Calculated properties

potassium lanthanum sulfide (R-3m); DFT (LDA); hole effective mass (harmonic mean over directions): 0.715 m_0